DFT results

formula  space group  system  method  V/N [Å3/atom]
ordered Sr0.5Ca0.5Sb2  P-1, no. 2  +0.5% isotropic strain within the (001) plane  r2SCAN+rVV10  30.5